DFT results

Within rev-vdW-DF2//r²SCAN+rVV10, the clean InP(110) surface after uptake of 16.3 O atoms/nm² (1.47 nm² surface cell) (remark: a rebuilt layer, which a real surface needn't reach; r2SCAN+rVV10 missed its lab check on level shifts) is found to have a shift of the vacuum level from the unmodified surface, relative to the potential deep in the slab of 1.30 eV.
Within rev-vdW-DF2//r²SCAN+rVV10, S-substituted anatase TiO2(001) (0.8 O per nm² replaced by S, starting from the bare surface) (1.28 nm² surface cell) (remark: the starting surface has a lower form) is found to have a shift of the vacuum level from the unmodified surface, relative to the potential deep in the slab of 0.30 eV.
Within rev-vdW-DF2//r²SCAN+rVV10, a restructured bare (0001)-oriented beta-Si3N4 surface after exchanging 0.7 × 10¹⁴ N atoms/cm² for 3 Br apiece (1.50 nm² surface cell) (remark: a rebuilt layer, which a real surface needn't reach) is found to have a shift of the vacuum level from the unmodified surface, relative to the potential deep in the slab of 0.12 eV.
the (000-1) face of 4H-SiC with one H on each top C atom, after adsorbing 3.1 HCl units per nm² (0.98 nm² surface cell) was studied in r²SCAN+rVV10 (remark: a rebuilt layer, which a real surface needn't reach; on the hexagonally stacked one of this polytype's two terraces; this method missed its lab check on level shifts), where its shift of the vacuum level from the unmodified surface, relative to the potential deep in the slab equals 0.89 eV.
H-passivated Ge(111) (one H per top Ge atom) in which 2.4 H/nm² have been swapped for F (1.25 nm² surface cell) was studied in HSE06//r²SCAN+rVV10 (remark: r2SCAN+rVV10 missed its lab check on level shifts), where its shift of the vacuum level from the unmodified surface, relative to the potential deep in the slab equals 0.96 eV.
Within rev-vdW-DF2//r²SCAN+rVV10, the (0001) surface of GaN, three quarters of its topmost gallium atoms capped by NH2 and the remainder by NH3, following adsorption of 1.9 HCl per square nanometer (1.05 nm² surface cell) (remark: a rebuilt layer, which a real surface needn't reach; the polar slab has an unscreened field) is found to have a shift of the vacuum level from the unmodified surface, relative to the potential deep in the slab of 0.72 eV.
rearranged amorphous SiO2 with free OH groups after adsorption of 1.4 HCl/nm² (1.45 nm² surface cell) was studied in r²SCAN+rVV10 (remark: a rebuilt layer, which a real surface needn't reach; one patch of a glass that a learned potential made), where its shift of the vacuum level from the unmodified surface, relative to the potential deep in the slab equals -0.05 eV.